{"compound": "monoclinic CuCdAlS3", "space_group": "Cm", "method": "r²SCAN+rVV10", "net spin moment [μB per atom]": 0.00}
{"compound": "triclinic Au2SnF8", "space_group": "P-1", "method": "DFT-r2SCAN", "bulk modulus B0 [GPa]": 24}
{"compound": "hexagonal LaPd3Pt2", "space_group": "P6/mmm", "method": "DFT-r2SCAN", "bulk modulus B0 [GPa]": 158}
{"compound": "cubic In2V2O7", "space_group": "Fd-3m", "system": "(1 1 1) slab", "method": "DFT-r2SCAN", "surface energy σ [J m-2]": 0.80}
{"compound": "orthorhombic Ti4Mo2Si5", "space_group": "Ibam", "method": "DFT-r2SCAN", "bulk modulus B0 [GPa]": 183}
{"compound": "Sc2In2S", "space_group": "R-3m", "method": "DFT-r2SCAN", "shear modulus μ [GPa]": 27, "Young's modulus [GPa]": 73}
{"compound": "La4Au4O11(OH)", "space_group": "P1", "method": "DFT-r2SCAN", "average volume per atom [Å3/atom]": 14.6}
{"compound": "monoclinic Au3HfTe4", "space_group": "C2/m", "method": "DFT-r2SCAN", "average volume per atom [Å3/atom]": 30.2}
{"compound": "Sc4As2O", "space_group": "I4/mmm", "method": "r²SCAN+rVV10", "average volume per atom [Å3/atom]": 17.5}
{"compound": "trigonal La2Au6Sn", "space_group": "P-3m1", "method": "DFT-r2SCAN", "calculated density [g/cm³]": 12.85, "energy relative to competing phases [meV/atom]": 33, "atomization energy per atom [eV per atom]": 4.21, "N(EF) [per eV per atom]": 0.41}
{"compound": "orthorhombic ZrTi2Bi", "space_group": "Cmcm", "method": "DFT-r2SCAN", "average volume per atom [Å3/atom]": 20.3}
{"compound": "tetragonal ordered Rb0.75Li0.25O2", "space_group": "I4/mmm", "system": "(1 0 1) slab", "method": "DFT-r2SCAN", "remark": "perhaps lowered by a distortion", "surface energy σ [J m-2]": 0.31}
{"compound": "orthorhombic SrRhSn4", "space_group": "Cmcm", "system": "(0 1 0) slab", "method": "DFT-r2SCAN", "remark": "on (010), C nearest to Sn, O to Sn and Sr", "dissociative chemisorption energy of CO2 with fragments on neighbouring sites at the r²SCAN level [eV]": 0.23}
{"compound": "monoclinic Ag2Ga2Se3S", "space_group": "C2", "method": "DFT-HSE06", "theoretical minimum direct band gap [eV]": 1.59, "theoretical band gap with SOC [eV]": 1.55, "calculated density [g/cm³]": 5.35, "energy relative to competing phases [meV/atom]": 3}
{"compound": "tetragonal Ta5C4", "space_group": "I4/m", "method": "DFT-r2SCAN", "average volume per atom [Å3/atom]": 12.1}
{"compound": "tetragonal Ag2CdGeTe4", "space_group": "I-4", "method": "the study of doping limits (r²SCAN+rVV10, against HSE06's band edges)", "n-type pinning energy below the CBM [eV]": 0.36, "p-type pinning energy relative to the VBM [eV]": 0.07, "doping limit (lesser of n-type and p-type) [eV]": 0.07}
{"compound": "monoclinic Sr2MgAg2", "space_group": "C2/c", "method": "DFT-r2SCAN", "bulk modulus B0 [GPa]": 33}
{"compound": "hexagonal HfRh6SiP3", "space_group": "P-6", "method": "DFT-r2SCAN", "ΔEf [eV per atom]": -0.92}
{"compound": "orthorhombic Ca3MgO4", "space_group": "Cmmm", "method": "DFT-r2SCAN", "calculated density [g/cm³]": 3.41, "energy relative to competing phases [meV/atom]": 85, "atomization energy per atom [eV per atom]": 5.49}
{"compound": "triclinic Ag16InAl15Se8S24", "space_group": "P1", "method": "r²SCANh", "theoretical band gap with SOC [eV]": 2.81, "calculated density [g/cm³]": 4.26, "energy relative to competing phases [meV/atom]": 11}
{"compound": "orthorhombic ordered CdTe0.2Se0.8", "space_group": "Imm2", "method": "r²SCAN+rVV10", "bulk modulus B0 [GPa]": 51}
{"compound": "alpha-Cs3Sb2Cl9", "space_group": "P-3m1", "method": "r²SCAN+rVV10", "calculated density [g/cm³]": 3.55, "atomization energy per atom [eV per atom]": 3.13}
{"compound": "monoclinic Sb2OSe2", "space_group": "C2/m", "method": "r²SCAN+rVV10", "shear modulus μ [GPa]": 20, "Young's modulus [GPa]": 49}
{"compound": "monoclinic Cs2W(O2)4", "space_group": "P21/c", "method": "r²SCAN+rVV10", "electron effective mass [mₑ]": 18.87}